DFT results

monoclinic NbSi4GeC4 in Cm / DFT-PBEsol / formation energy 0.1 eV/atom
orthorhombic Sc2SnP in Cmcm / DFT-PBEsol / formation energy -1.1 eV/atom
Cd4ZnS4Se in R3m / DFT-r2SCAN / formation energy -0.8 eV/atom
tetragonal Ca2NiAuN in P4/mmm / DFT-r2SCAN / formation energy -0.8 eV/atom